{"formula": "ordered In₀.₄Ga₀.₂Al₀.₄P", "sg": "R3m, rhombohedral", "case": "+1.2% uniaxial strain parallel to [11̄00]", "xc": "PBEsol", "remark": "doubtful", "mean electronic dielectric constant ε∞": 9.886, "static refractive index n(0) averaged over directions": 3.144}
{"formula": "MnCoLuO₄", "sg": "R3m, rhombohedral", "case": "-4.5% equibiaxial strain in (0001)", "xc": "WC", "mean density of states in a window of roughly ±0.2 eV centred on EF [states/eV per atom]": 0.293, "near-EF spin polarization [%]": -77.27, "highest spin magnetic moment among all atomic sites [Bohr magnetons]": 3.457}
{"formula": "NbScMg₂O₆", "sg": "P4/mmm, tetragonal", "xc": "PW91", "harmonic average of the effective mass of holes over crystal directions [m0]": 1.902}
{"formula": "Zr₃Si", "sg": "P4₂/n, tetragonal", "case": "in the unit cell of Ta₃Si", "xc": "PBEsol", "mean density of states in a window of roughly ±0.4 eV centred on EF [states/eV per atom]": 0.808}